amorphous InGaZnO4 of low density (4.75 g/cm³), In atom (with a share of the trapped electrons; neighbours O at 2.21, 2.24 and 2.26 Å; nearest metal Zn at 2.76 Å; 3.15 Å from the defect) at interstitial H (charge -1; as a hydroxyl; nearest metals In at 2.6 Å, Zn at 2.7 Å, In at 2.7 Å, Ga at 3.0 Å and Ga at 3.1 Å) | r²SCAN (remark: a learned potential made the glass; metals trap two of the electrons, and in HSE06 such forms are almost never as stable as charge +1) | gain of s electrons in the atom's sphere (relative to the same atom without the defect) 0.23